Calculated properties

compound & case & method & remark & N$_{contacts}$/A for Sc(film)–Ta(electrode) [per nm²] & d$_{min}$(Sc_film–Ta_electrode) [angstrom] & average Sc–Ta contact length (Sc in the film, Ta in the electrode) [angstrom] \\
\hline
wurtzite-phase Al$_{0.86}$Sc$_{0.14}$N (0001) layer between two grounded N-terminated TaN (111) contacts & 8 cation planes thick, ordered alloy with zigzag chains of the rarer cation, rock-salt TaN strained to fit the film, abrupt single-domain model, at the interface that the polarization points away from & r2SCAN+rVV10 & not checked against measurements; an electrode reconstructed & 3.3 & 3.36 & 3.65 \\